DFT results

| Compound | System | Method | Remark | Result |
|---|---|---|---|---|
| non-crystalline HfO2 with 6.7 surface OH groups per square nanometer | reaction GaCl3 → GaCl2* + Cl* at a full inhibitor layer of (dimethylamino)trimethylsilane (bound by SiMe3(NMe2) + H* → SiC3H9* + C2H7N; 2.5 per nm²), less one molecule per cell,, cell footprint 1.19 nm² | optB88-vdW//r2SCAN+rVV10 | not checked against measurements; from a constrained structure, not a true saddle; one patch of a glass that a learned potential made | apparent activation energy relative to the separated reactants -1.73 eV; shift of the transition-state energy by the inhibitor, inhibited less uninhibited surface, each at its best site -0.20 eV |
| bare W(110) slab | reaction Ru(acac)3 → Ru(acac)2* + acac* (Ru(acac)3 = tris(acetylacetonato)ruthenium), cell footprint 1.48 nm² | r2SCAN+rVV10 | this method missed its lab check on barriers; a higher saddle may lie on the way; a lower path may exist; a structure isn't fully relaxed | apparent activation energy relative to the separated reactants -6.27 eV |
| bare Ru(0001) slab | reaction Hf(NMe2)4 → C8H23HfN4* + H* (by C-H scission; Hf(NMe2)4 = tetrakis(dimethylamido)hafnium) at a full inhibitor layer of p-toluidine (bound by toluidine → C7H8N* + ½ H2; 1.9 per nm²), less one molecule per cell,, cell footprint 1.57 nm² | optB88-vdW//r2SCAN+rVV10 | not checked against measurements | apparent activation energy relative to the separated reactants -1.58 eV; activation barrier from the adsorbed state 0.34 eV; shift of the transition-state energy by the inhibitor, inhibited less uninhibited surface, each at its best site 1.14 eV; E(adsorbed products) − E(separated reactants) -2.32 eV |
| bare TiN(100) surface | reaction [C5H8N]* + Ru(EtCp)2 → EtCp* + [C5H8N]Ru(EtCp)* (Ru(EtCp)2 = bis(ethylcyclopentadienyl)ruthenium) at a full inhibitor layer of pentanenitrile (bound by BuCN → C5H8N* + ½ H2; 2.8 per nm²), less one molecule per cell,, cell footprint 1.78 nm² | r2SCAN+rVV10 | not checked against measurements; from a constrained structure, not a true saddle; its electronic state is in doubt; the constraint may raise the top | apparent activation energy relative to the separated reactants 1.66 eV; activation barrier from the adsorbed state 3.07 eV |
| bare Cu(111) | reaction HfCp2Me2 → Hf(C5H5)2Me* + Me* (HfCp2Me2 = bis(cyclopentadienyl)dimethylhafnium) at a full inhibitor layer of acetic acid (bound by AcOH → C2H3O2* + ½ H2; 6.7 per nm²), less one molecule per cell,, 1.48 nm² cell | rev-vdW-DF2//r2SCAN+rVV10 | not checked against measurements; an unconfirmed saddle; the inhibitors move aside, over an unknown barrier | apparent activation energy relative to the separated reactants 1.19 eV; activation barrier from the adsorbed state 1.66 eV; shift of the transition-state energy by the inhibitor, inhibited less uninhibited surface, each at its best site 1.17 eV |